DFT results

Calculations on Ti₄Au₃N₂ (P6₃/mmc) with r²SCAN yield an E_f of -1.10 eV atom⁻¹.
Calculations on YInSe₂ (R3̄m) with r²SCAN+rVV10 yield an E_f of -1.50 eV atom⁻¹.